Formula & Space group & System & Theory & Result & observed \\
\hline
delafossite ScCuO2 & R-3m & +2.4% uniaxial strain along [0001], other dimensions held & rigid-ion Morse (force field) & energy relative to the unstrained cell 10.94 meV/atom; uniaxial stress, positive in tension 11.00 GPa & - \\
Ru3NiPt2Al6 & Cmmm & - & r²SCAN & volume 13.3 Å³/atom & - \\
GeSb$_2$SeTe$_3$ & - & 2D slab & PBE & calculated smallest direct gap 0.450 eV & - \\
anatase-type SnO$_2$ & - & - & PBE0 & calculated smallest direct gap 4.438 eV & SnO2 (P42/mnm): band gap = 3.5 eV (n-type electrode) \\
delafossite CuRhO2 & R-3m & +3.6% biaxial strain in the (0001) plane & PBE & lowest optical phonon at the zone centre (negative if imaginary) 133.4 cm⁻¹ & - \\
ZnCdC$_2$O$_6$ & R-3, #148 & - & PBEsol & volume 10.4 Å³/atom & - \\
Sr$_2$LaNbO$_6$ & P4/mmm, #123 & - & r²SCAN & volume 16.1 Å³/atom & - \\
RbFe$_2$F$_7$ & Cmmm, #65 & - & r²SCAN & largest spin moment on one atom 4.250 μB & - \\
Zn4SnGeSi2N8 & P1 & -3% uniaxial strain along [100] & SevenNet-l3i5+D3(BJ) (machine-learned potential) & volume 11.2 Å³/atom & - \\
Ga$_2$AlP$_2$Sb & P3m1, #156 & fixed Ga$_2$AlP$_2$As cell & LDA & density of states within about 0.2 eV of the Fermi level 0.058 states/eV per atom & - \\
TlInClBr & P4mm & - & PET-OMat-S (machine-learned potential) & volume 31.6 Å³/atom & - \\
Sc$_2$Cr$_2$Fe$_2$O$_9$ & Pbam, #55 & - & r²SCAN & largest spin moment on one atom 4.030 μB & - \\